amorphous Al2O3 surface with an OH density of 7.2 nm⁻², reaction [C2H3O2]* + Mo(CO)6 → [C2H3O2]Mo(CO)5* + CO at a full inhibitor layer of acetic acid (bound by AcOH + OH* → C2H3O2* + H2O; 5.4 per nm²), less one molecule per cell,, 1.11 nm² supercell by ωB97M-V//r2SCAN+rVV10 (remark: not checked against measurements; one patch of a glass that a learned potential made; the reference layer relaxed to a lower form; the slab has a lower form) => ΔE_TS (vs. separated reactants) 0.53 eV, barrier height measured from the adsorbed state 1.33 eV, reaction energy from the separated reactants to the adsorbed products 0.00 eV, ΔE_rxn (separated reactants → separated products) -0.11 eV
hydrogenated amorphous silicon-carbon alloy (a-SiC:H) with 42 at.% H (model composition Si40C44H60), reaction Si-H + HCl → Si-Cl + H2 of one molecule with one Si-H bond, for one typical Si–H bond of length 1.51 Å, with Si bound to 1 H and 3 C and the departing H bound to 1 Si by r2SCAN on r2SCAN+rVV10 geometries (remark: barely checked against measurements; the glass is a bond-switching model; probably about 0.2 eV too low, to judge by coupled cluster on molecules) => energy of the activated complex relative to the free gas and the bare glass 1.95 eV, E_a (from the molecule's lowest state next to the bond) 1.60 eV
glassy Na2Si2O5, reaction Na-O + H2O → Na-OH + H-O of one molecule with one Na-O bond, on average for 3 bonds taken as representative by r2SCAN+rVV10 (remark: barely checked against measurements; a learned potential made the glass; probably about 0.2 eV too low, to judge by coupled cluster on molecules; the search is unsure in glasses with a metal; many such bonds gave no path; at some sites the attacked bond doesn't fully break) => energy of the activated complex relative to the free gas and the bare glass 0.43 eV
amorphous HfO2 surface with an OH density of 6.7 nm⁻², reaction O-H* + Hf(MeCp)2Me(OMe) → O-Hf(MeCp)2Me* + MeOH (Hf(MeCp)2Me(OMe) = methoxo(methyl)bis(methylcyclopentadienyl)hafnium) at a full inhibitor layer of aniline (bound by aniline + OH* → C6H6N* + H2O; 4.2 per nm²), 1.19 nm² supercell by optB88-vdW//r2SCAN+rVV10 (remark: not checked against measurements; a surface atom is drawn up, over an unknown barrier; from a constrained structure, not a true saddle; one patch of a glass that a learned potential made) => ΔE_TS (vs. separated reactants) 2.44 eV, barrier height measured from the adsorbed state 3.45 eV, change in transition-state energy due to the inhibitor (inhibited − uninhibited, most favorable site on each) 3.20 eV
amorphous WO3 with 4.1 OH/nm² (model of the native oxide on W), reaction O-H* + MoO2Cl2 → O-MoO2Cl* + HCl at a full inhibitor layer of butanethiol (bound by BuSH + OH* → C4H9S* + H2O; 4.1 per nm²), less one molecule per cell,, 1.46 nm² supercell by optB88-vdW//r2SCAN+rVV10 (remark: not checked against measurements; one patch of a glass that a learned potential made) => ΔE_TS (vs. separated reactants) 0.13 eV, barrier height measured from the adsorbed state 1.14 eV, change in transition-state energy due to the inhibitor (inhibited − uninhibited, most favorable site on each) 0.41 eV, reaction energy from the separated reactants to the adsorbed products -1.14 eV, ΔE_rxn (separated reactants → separated products) -0.65 eV
methylated amorphous SiO2 (a model of SiOCH), with 2.8 Si-CH3 and 1.4 OH per nm², reaction O-H* + Ru(EtCp)(dmpd) → O-Ru(EtCp)* + Hdmpd (Ru(EtCp)(dmpd) = (2,4-dimethylpentadienyl)(ethylcyclopentadienyl)ruthenium) at a full inhibitor layer of acetic acid (bound by AcOH + OH* → C2H3O2* + H2O; 0.7 per nm²), 1.45 nm² cell by ωB97M-V//r2SCAN+rVV10 (remark: not checked against measurements; one patch of a glass that a learned potential made; the slab may have a lower form; the top may be a constrained point on the way into the layer) => ΔE_TS (vs. separated reactants) 1.01 eV, barrier height measured from the adsorbed state 1.78 eV, change in transition-state energy due to the inhibitor (inhibited − uninhibited, most favorable site on each) 0.58 eV
clean TiN(100), reaction Ru(tmm)(CO)3 → Ru(tmm)(CO)2* + CO* (Ru(tmm)(CO)3 = tricarbonyl(trimethylenemethane)ruthenium) at a full inhibitor layer of ethanethiol (bound by EtSH → C2H5S* + ½ H2; 5.0 per nm²), less one molecule per cell,, 1.78 nm² supercell by rev-vdW-DF2//r2SCAN+rVV10 (remark: not checked against measurements; a higher saddle may lie on the way; from a constrained structure, not a true saddle) => ΔE_TS (vs. separated reactants) 1.44 eV, barrier height measured from the adsorbed state 2.28 eV, change in transition-state energy due to the inhibitor (inhibited − uninhibited, most favorable site on each) 1.74 eV
pristine W(110), reaction [C4H10O3P]H* + Hf(NMe2)4 → [C4H10O3P]Hf(NMe2)3* + HNMe2 (Hf(NMe2)4 = tetrakis(dimethylamido)hafnium) at a full inhibitor layer of butylphosphonic acid (bound by BuPO3H2 → PC4H10O3* + ½ H2; 5.4 per nm²), 1.48 nm² supercell by optB88-vdW//r2SCAN+rVV10 (remark: not checked against measurements; from a constrained structure, not a true saddle) => ΔE_TS (vs. separated reactants) 4.29 eV, barrier height measured from the adsorbed state 5.26 eV
a-SiCN:H (39 at.% H, Si36N22C28H54), reaction Si-CH3 + H2S → Si-SH + CH4 of one molecule with one Si-CH3 bond, one site picked for a low-lying product, d(Si–C) = 1.87 Å, attacked Si bound to 2 N + 2 C, leaving C to 3 H + 1 Si, ∠Si–C–X = 109°, 110°, 114° by rev-vdW-DF2 on r2SCAN+rVV10 geometries (remark: barely checked against measurements; the glass is a bond-switching model; other bonds change too; probably about 0.2 eV too low, to judge by coupled cluster on molecules) => energy of the activated complex relative to the free gas and the bare glass 1.66 eV, E_a (from the molecule's lowest state next to the bond) 1.84 eV
pristine Ru(0001), reaction Hf(NMe2)4 → C8H23HfN4* + H* (by C-H scission; Hf(NMe2)4 = tetrakis(dimethylamido)hafnium) at a full inhibitor layer of acetic acid (bound by AcOH → C2H3O2* + ½ H2; 7.6 per nm²), less one molecule per cell,, 1.57 nm² supercell by rev-vdW-DF2//r2SCAN+rVV10 (remark: not checked against measurements; an unconfirmed saddle) => ΔE_TS (vs. separated reactants) 0.67 eV, barrier height measured from the adsorbed state 1.18 eV, change in transition-state energy due to the inhibitor (inhibited − uninhibited, most favorable site on each) 3.51 eV
β-Si3N4(0001) with surface group densities of 6.0 nm⁻² (OH) and 6.0 nm⁻² (NH), reaction O-H* + HfCl4 → O-HfCl3* + HCl, 1.50 nm² supercell by rev-vdW-DF2//r2SCAN+rVV10 (remark: r2SCAN+rVV10 missed its lab check on barriers; a lower path may exist; the slab has a lower form) => ΔE_TS (vs. separated reactants) 0.30 eV
OSG (SiCOH) with two methyl groups per three Si atoms (modeled as Si27C18O45H54), reaction Si-O + CH3OH → Si-OCH3 + H-O of one molecule with one Si-O bond, site selected as typical, Si–O distance 1.62 Å, first shell of 4 O for the attacked Si and 2 Si for the leaving O, Si–O–Si = 145° by r2SCAN+rVV10 (remark: barely checked against measurements; the glass is a bond-switching model; probably about 0.2 eV too low, to judge by coupled cluster on molecules) => energy of the activated complex relative to the free gas and the bare glass 1.30 eV, E_a (from the molecule's lowest state next to the bond) 1.87 eV
4H-polytype SiC, (000-1) surface with bilayer steps, remaining dangling bonds terminated by H, reaction PH3(g) → PH2* + H* (dissociative adsorption) at two neighbouring atoms of a step's edge (bare Si and bare Si), 2.62 nm² surface cell by ωB97M-V//r2SCAN+rVV10 (remark: r2SCAN+rVV10 missed its lab check on barriers; a barrierless path may exist; a spin crossing wasn't calculated; a structure isn't fully relaxed; its electronic state is in doubt) => relative energy of the transition state (zero = separated reactants) -0.61 eV
pristine Mo(110), reaction Mo(NtBu)2(NMe2)2 → Mo(NtBu)(NMe2)2* + NtBu* (Mo(NtBu)2(NMe2)2 = bis(tert-butylimido)bis(dimethylamido)molybdenum) at a full inhibitor layer of butylphosphonic acid (bound by BuPO3H2 → PC4H10O3* + ½ H2; 5.9 per nm²), 1.54 nm² supercell by r2SCAN+rVV10 (remark: not checked against measurements; a structure isn't fully relaxed; a surface atom is drawn up, over an unknown barrier; from a constrained structure, not a true saddle; its electronic state is in doubt) => ΔE_TS (vs. separated reactants) 7.29 eV, barrier height measured from the adsorbed state 7.91 eV, change in transition-state energy due to the inhibitor (inhibited − uninhibited, most favorable site on each) 12.12 eV
Si(100)-(2×1):Cl with one Cl on each dimer atom, etch step (*Ge)2SiCl2 + Cl(g) → (*Ge)SiCl3 + *Ge• (Cl• breaking the Si-Ge back bond, from the Si side; once the site has reacted with 1 Cl2; Ge in place of two of the site's Si neighbours), 1.18 nm² surface cell by HSE06-D3(BJ)//r2SCAN+rVV10 with a ωB97M-V cluster correction (remark: r2SCAN+rVV10 missed its lab check on barriers; includes the strain of a crowded layer; semilocal DFT tends to lower or remove radicals' barriers; the path was followed in a higher electronic state; the saddle may be that of another motion; without the halogen atom's spin-orbit coupling) => apparent activation barrier relative to the separated reactants -0.19 eV
amorphous hydrogenated silicon nitride (SiN:H) with 20 atomic percent hydrogen (simulation cell Si44N62H26), reaction Si-H + H2 → Si-H + H2 of one molecule with one Si-H bond, for one typical Si–H bond of length 1.45 Å, with Si bound to 1 H and 3 N and the departing H bound to 1 Si by r2SCAN+rVV10 (remark: barely checked against measurements; the glass is a bond-switching model; probably about 0.2 eV too low, to judge by coupled cluster on molecules; a higher saddle may lie on the way) => energy of the activated complex relative to the free gas and the bare glass 2.66 eV, E_a (from the molecule's lowest state next to the bond) 2.14 eV